Within PBE0-D3(BJ)//ωB97X-D3(BJ), the gas-phase dissociative ionization e⁻ + Ni(EtCp)(OH) → Ni(EtCp) + OH⁺ + 2 e⁻ (remark: not checked against measurements) is found to have a thermochemical threshold energy at 0 K of 17.06 eV.

the electron-impact fragmentation of Ti(O)H gas into the cation TiO⁺ and the atomic anion H⁻ was studied in B2GP-PLYP-D3(BJ)//ωB97X-D3(BJ) (remark: not checked against measurements), where its thermochemical threshold energy at 0 K equals 8.72 eV.

the gas-phase dissociative electron attachment e⁻ + WOCl4(NCMe) → WCl4(NCMe)⁻ + O (NCMe: acetonitrile) was studied in PBE0-D3(BJ)//ωB97X-D3(BJ) (remark: not checked against measurements), where its thermochemical threshold energy at 0 K equals 3.76 eV.

the reaction BCl₂(NCO)(g) + e⁻ → BCl₂⁻(g) + NCO(g) was studied in PBE0-D3(BJ)//ωB97X-D3(BJ) (remark: not checked against measurements), where its thermochemical threshold energy at 0 K equals 4.46 eV.

Within PBE0-D3(BJ)//ωB97X-D3(BJ), the gas-phase dissociative electron attachment e⁻ + BF3(NCMe) → BF3⁻ + MeCN (NCMe: acetonitrile) (remark: not checked against measurements) is found to have a thermochemical threshold energy at 0 K of 0.78 eV.

the ReO₂(OH)⁻ + O dissociation channel of electron attachment to an isolated ReO₃(OH) molecule was studied in B2GP-PLYP-D3(BJ)//ωB97X-D3(BJ) (remark: not checked against measurements), where its thermochemical threshold energy at 0 K equals 4.40 eV.

Within B2GP-PLYP-D3(BJ)//ωB97X-D3(BJ), the gas-phase ion-pair formation e⁻ + TiCl(OMe) → TiCl⁺ + OCH3⁻ + e⁻ (remark: not checked against measurements) is found to have a thermochemical threshold energy at 0 K of 10.41 eV.

Within B2GP-PLYP-D3(BJ)//ωB97X-D3(BJ), the gas-phase ion-pair formation e⁻ + GeMeI3 → GeI3⁻ + CH3⁺ + e⁻ (remark: not checked against measurements) is found to have a thermochemical threshold energy at 0 K of 9.01 eV.

Within B2GP-PLYP-D3(BJ)//ωB97X-D3(BJ), the gas-phase dissociative ionization e⁻ + RuCp(CO) → RuCp + CO⁺ + 2 e⁻ (remark: not checked against measurements) is found to have a thermochemical threshold energy at 0 K of 16.51 eV.

the gas-phase dissociative ionization e⁻ + BCl3(OMe2) → BCl3⁺ + Me2O + 2 e⁻ was studied in B2GP-PLYP-D3(BJ)//ωB97X-D3(BJ) (remark: not checked against measurements), where its thermochemical threshold energy at 0 K equals 11.92 eV.

Within CCSD(T)//ωB97X-D3(BJ), H⁺ fragment ion production via e⁻ + PtH₂ → PtH + H⁺ + 2e⁻ in the gas phase (remark: not checked against measurements; includes a large, rough spin-orbit shift) is found to have a thermochemical threshold energy at 0 K of 16.73 eV.

Within B2GP-PLYP-D3(BJ)//ωB97X-D3(BJ), the gas-phase dissociative electron attachment e⁻ + Y(OMe)3 → Y(OMe)2 + OCH3⁻ (remark: not checked against measurements) is found to have a thermochemical threshold energy at 0 K of 3.22 eV.

the gas-phase dissociative ionization e⁻ + Ru(EtCp)Et(CO)2 → RuEt(CO)2 + EtCp⁺ + 2 e⁻ was studied in PBE0-D3(BJ)//ωB97X-D3(BJ) (remark: not checked against measurements; a ground state's spin is unsure), where its thermochemical threshold energy at 0 K equals 11.44 eV.

the ion-pair dissociation channel e⁻ + C₂F₄ → CF₂⁻ + CF₂⁺ + e⁻ (gas phase) (parent molecule: tetrafluoroethylene) was studied in r²SCAN-D4//ωB97X-D3(BJ) (remark: not checked against measurements), where its thermochemical threshold energy at 0 K equals 13.78 eV.

Within B2GP-PLYP-D3(BJ)//ωB97X-D3(BJ), the gas-phase dissociative electron attachment e⁻ + tBu-amd → CH3C(N)NC(CH3)3 + tBu⁻ (parent molecule: the neutral radical of the N,N'-di-tert-butylacetamidinato ligand) (remark: not checked against measurements) is found to have a thermochemical threshold energy at 0 K of 2.93 eV.

the gas-phase dissociative ionization e⁻ + GaMe2(SiMe3) → GaMe2 + SiMe3⁺ + 2 e⁻ was studied in ωB97M-V//ωB97X-D3(BJ) (remark: not checked against measurements), where its thermochemical threshold energy at 0 K equals 9.02 eV.

Within r²SCAN-D4//ωB97X-D3(BJ), the gas-phase ion-pair formation e⁻ + TaI3 → TaI2⁺ + I⁻ + e⁻ (remark: not checked against measurements; a ground state's spin is unsure) is found to have a thermochemical threshold energy at 0 K of 7.69 eV.

Within PBE0-D3(BJ)//ωB97X-D3(BJ), the gas-phase dissociative electron attachment e⁻ + C2H4 → C2H3 + H⁻ (parent molecule: ethylene) (remark: not checked against measurements) is found to have a thermochemical threshold energy at 0 K of 3.97 eV.

the gas-phase ion-pair formation e⁻ + Cu(OAc)2 → Cu(OAc)⁺ + OAc⁻ + e⁻ was studied in B2GP-PLYP-D3(BJ)//ωB97X-D3(BJ) (remark: not checked against measurements), where its thermochemical threshold energy at 0 K equals 9.08 eV.

Within CCSD(T)//ωB97X-D3(BJ), the gas-phase EI fragmentation GeH(NH₂) + e⁻ → [Ge(NH₂)]⁺ + H + 2e⁻ (remark: not checked against measurements) is found to have a thermochemical threshold energy at 0 K of 9.79 eV.

the SnHCl₂⁻ + Cl dissociation channel of electron attachment to an isolated SnHCl₃ molecule was studied in B2GP-PLYP-D3(BJ)//ωB97X-D3(BJ) (remark: not checked against measurements), where its thermochemical threshold energy at 0 K equals 0.42 eV.

the gas-phase dissociative ionization e⁻ + Mg(NMe2)(OH) → Mg(OH)⁺ + NMe2 + 2 e⁻ was studied in r²SCAN-D4//ωB97X-D3(BJ) (remark: not checked against measurements), where its thermochemical threshold energy at 0 K equals 10.02 eV.

dissociative electron attachment to gas-phase ZrClBr₃ yielding Cl⁻ and ZrBr₃ was studied in r²SCAN-D4//ωB97X-D3(BJ) (remark: not checked against measurements), where its thermochemical threshold energy at 0 K equals 1.36 eV.

Br⁺ fragment ion production via e⁻ + CFBr₂I → CFBrI + Br⁺ + 2e⁻ in the gas phase was studied in PBE0-D3(BJ)//ωB97X-D3(BJ), where its thermochemical threshold energy at 0 K equals 14.15 eV.

the gas-phase dissociative electron attachment e⁻ + RhH(chd) → RhH⁻ + chd (chd: 1,3-cyclohexadiene) was studied in r²SCAN-D4//ωB97X-D3(BJ) (remark: not checked against measurements), where its thermochemical threshold energy at 0 K equals 1.43 eV.

Within CCSD(T)//ωB97X-D3(BJ), the CrI⁻ + I dissociation channel of electron attachment to an isolated CrI₂ molecule (remark: not checked against measurements; a ground state's spin is unsure) is found to have a thermochemical threshold energy at 0 K of 1.13 eV.

the gas-phase dissociative electron attachment e⁻ + NbF2Cl → NbFCl + F⁻ was studied in r²SCAN-D4//ωB97X-D3(BJ) (remark: not checked against measurements), where its thermochemical threshold energy at 0 K equals 2.63 eV.

Within ωB97M-V//ωB97X-D3(BJ), the electron-impact fragmentation of CClBr₂I gas into the cation CBr₂I⁺ and the atomic anion Cl⁻ (remark: not checked against measurements) is found to have a thermochemical threshold energy at 0 K of 7.01 eV.

Within r²SCAN-D4//ωB97X-D3(BJ), the TeI⁻ + I dissociation channel of electron attachment to an isolated TeI₂ molecule (remark: not checked against measurements) is found to have a thermochemical threshold energy at 0 K of -0.76 eV.

the gas-phase dissociative electron attachment e⁻ + Ir(C5Me5)(CO)2 → Ir(C5Me5)(CO)⁻ + CO was studied in ωB97M-V//ωB97X-D3(BJ) (remark: not checked against measurements), where its thermochemical threshold energy at 0 K equals 1.48 eV.

the gas-phase dissociative ionization e⁻ + SiH2(vinyl) → SiH(vinyl) + H⁺ + 2 e⁻ was studied in PBE0-D3(BJ)//ωB97X-D3(BJ) (remark: not checked against measurements), where its thermochemical threshold energy at 0 K equals 16.55 eV.

Within CCSD(T)//ωB97X-D3(BJ), the gas-phase dissociative electron attachment e⁻ + GaHMe2 → GaMe2⁻ + H (remark: not checked against measurements) is found to have a thermochemical threshold energy at 0 K of 2.41 eV.